Computed values

According to r2SCAN meta-GGA, a (120) slab of AgNiO3 (space group No. 65) (remark: perhaps lowered by a distortion) has a surface energy of 1.16 J m-2.